DFT results

formula  system  method  remark  result
amorphous SiO₂ with 4.1 OH/nm²  reaction O-H* + Ru(acac)2(CO)2 → O-Ru(acac)(CO)2* + Hacac (Ru(acac)2(CO)2 = bis(acetylacetonato)dicarbonylruthenium) at a full inhibitor layer of acetic acid (bound by AcOH + OH* → C2H3O2* + H2O; 3.4 per nm²), 1.45 nm² surface unit cell  HSE06-D3(BJ)//r²SCAN+rVV10  not checked against measurements; crowded by its periodic images; from a constrained structure, not a true saddle; one patch of a glass that a learned potential made; other bonds change too; the slab has a lower form  reaction barrier from the adsorbed state 2.45 eV
hydrogen-covered Si(001) with a (2×1) reconstruction  reaction SnCl2(g) + H* → SnHCl2* (insertion in a surface bond) at a surface Si atom, 2.36 nm² surface cell  HSE06-D3(BJ)//r²SCAN+rVV10  not checked against measurements  reaction barrier with respect to the adsorbed initial state 1.51 eV; energy of the transition state with respect to the infinitely separated reactants 0.72 eV; reverse barrier 1.40 eV; maximum cumulative rise in energy from any state to a later one on the reaction profile, net of any dips 1.51 eV